DFT results

(010) tin monosulfide surface in Pnma, No. 62, 6.0 Å slab by MS2 (remark: doubtful: it includes the strain energy of another functional's geometry) → surface formation energy 0.5 J m⁻²
(11$\bar{2}$0) InGaSb$_2$ surface in P3m1, No. 156, 4.5 Å slab by DFT (PBEsol) → surface formation energy 0.4 J m⁻²